Computed values

Within r²SCAN, Zr4Zn2O [P4/mmm] is found to have a modulus of rigidity of 45 GPa and a Young's modulus (Y) of 121 GPa.
Within r²SCAN, BaSi6ON8 [Imm2] is found to have a modulus of rigidity of 110 GPa and a Young's modulus (Y) of 274 GPa.
Within r²SCAN+rVV10, tetragonal LaVO4 [I41/amd] is found to have a modulus of rigidity of 34 GPa and a Young's modulus (Y) of 93 GPa.
Within r²SCAN, Sc3V2Si3 [P63/mcm] is found to have a modulus of rigidity of 89 GPa and a Young's modulus (Y) of 206 GPa.
Within r²SCAN, YNiC [P42/mmc] is found to have a modulus of rigidity of 64 GPa and a Young's modulus (Y) of 167 GPa.
Within r²SCAN+rVV10, Fe2Si [P-3m1] is found to have a modulus of rigidity of 153 GPa and a Young's modulus (Y) of 381 GPa.
Ti4GaN2 [Cmcm] was studied in r²SCAN, where its modulus of rigidity equals 121 GPa and its Young's modulus (Y) equals 300 GPa.
Sc2Ti2N3 [R-3m] was studied in r²SCAN, where its modulus of rigidity equals 129 GPa and its Young's modulus (Y) equals 319 GPa.
Er2Mo2Si2C [C2/m] was studied in r²SCAN, where its modulus of rigidity equals 79 GPa and its Young's modulus (Y) equals 202 GPa.
Ti5Mn7 [P-3m1] was studied in r²SCAN, where its modulus of rigidity equals 69 GPa and its Young's modulus (Y) equals 151 GPa.
TlTcO3 [Pm-3m] was studied in r²SCAN, where its modulus of rigidity equals 98 GPa and its Young's modulus (Y) equals 253 GPa.
ordered GaSb0.5As0.5 [I-42d] was studied in r²SCAN+rVV10, where its modulus of rigidity equals 41 GPa and its Young's modulus (Y) equals 101 GPa.